DFT results

orthorhombic CaTiO3 [Pnma], interstitial Ti | DD-RSH-CAM (remark: By its imaginary polar vibration the perfect crystal would distort at 0 K, and these numbers are for the undistorted form) | (4+/3+) defect level above the top of the valence band 4.00 eV | (4+/3+) defect level below the bottom of the conduction band 0.94 eV
sulvanite-type Cu₃NbTe₄, copper monovacancy (V_Cu) | r2SCAN+rVV10 with HSE06 band edges | (0/1-) defect level above the top of the valence band 0.09 eV | (0/1-) defect level below the bottom of the conduction band 1.43 eV
monoclinic InSbSe [Cm], fluorine-on-selenium substitution (F_Se), at (0.89, 0, 0.22), Wyckoff 2a | HSE06 hybrid DFT (remark: further charges may be stable) | (1+/1-) defect level above the top of the valence band 1.12 eV | (1+/1-) defect level below the bottom of the conduction band 0.39 eV
orthorhombic SrLaAgSe₂S [Cmcm], fluorine-on-sulfur substitution (F_S) | r2SCAN+rVV10 with HSE06 band edges (remark: further charges may be stable) | (1+/1-) defect level above the top of the valence band 1.73 eV | (1+/1-) defect level below the bottom of the conduction band 0.58 eV
monoclinic Ti₂Pt₂SnSi [Pm], platinum monovacancy (V_Pt), at (0.5, 0, 0.75), Wyckoff 1a | HSE06 hybrid DFT | (0/1-) defect level above the top of the valence band 0.98 eV | (0/1-) defect level below the bottom of the conduction band 0.45 eV
cubic yttria, oxygen monovacancy (V_O) | PBE0 | (2+/1+) defect level above the top of the valence band 3.42 eV | (1+/0) defect level above the top of the valence band 4.56 eV | (0/1-) defect level above the top of the valence band 5.78 eV
double perovskite tricalcium tungstate, chlorine-on-oxygen substitution (Cl_O), Wyckoff 4e, x = 0.26, y = 0.73, z = 0.43 | r2SCAN with HSE06 band edges (remark: further charges may be stable) | (1+/0) defect level above the top of the valence band 3.85 eV | (1+/0) defect level below the bottom of the conduction band 0.83 eV
monoclinic Cu₂ZnSiTe₂S₂ [C2], silicon monovacancy (V_Si) | r2SCAN with HSE06 band edges | (2+/1+) defect level above the top of the valence band 0.49 eV | (2+/1+) defect level below the bottom of the conduction band 1.29 eV | (1-/2-) defect level above the top of the valence band 0.60 eV | (1-/2-) defect level below the bottom of the conduction band 1.18 eV | (2-/3-) defect level above the top of the valence band 1.56 eV | (2-/3-) defect level below the bottom of the conduction band 0.22 eV